Calculated properties

tetragonal Cr<sub>5</sub>Ge<sub>3</sub> (I4/mcm)
functional: optB86b-vdW
Cr spin moment: 0.82 μB

orthorhombic CaGa<sub>2</sub>O<sub>4</sub> (Pna2<sub>1</sub>)
functional: DFT-LDA
heat of formation: -2.5 eV atom⁻¹